clean α-Al₂O₃(0001), etch step *OH + *OH → *O + H2O(g) (H2O forming from OH and a neighbouring OH; once the site has reacted with 2 HCl), 1.37 nm² supercell by ωB97M-V//r2SCAN+rVV10 (remark: not checked against measurements; other bonds change too; the initial surface may have a lower form) → reaction energy (to the separated products, at the best site found) 2.82 eV
cubic InP [F4̄3m], under [211] uniaxial tensile stress by DFT-r2SCAN → distance between the In-P neighbours that the load stretches most (at 12.5% tensile strain) 2.727 Å, distance between the In-P neighbours that the load stretches most (at 15% tensile strain) 2.781 Å, distance between the In-P neighbours that the load stretches most (at 17.5% tensile strain) 2.846 Å, distance between the In-P neighbours that the load stretches most (at 20% tensile strain) 2.935 Å, distance between the In-P neighbours that the load stretches most (at 21.2% tensile strain) 2.979 Å, distance between the In-P neighbours that the load stretches most (at 22.5% tensile strain) 3.056 Å
bond scission in a free Ru(C₆H₆)₂ molecule to form Ru(C₆H₆) and C₆H₆ by ωB97M-V//ωB97X-D3(BJ) (remark: not checked against measurements) → bond dissociation energy at 0 K 1.86 eV
CFC(O)CCO adsorbed on the Cu (111) facet by rev-vdW-DF2 → shortest bond from adsorbate C to surface Cu 1.98 Å, longest O-C bond length within the adsorbate 1.22 Å, longest C-C bond length within the adsorbate 1.52 Å, C-F bond length within the adsorbate 1.38 Å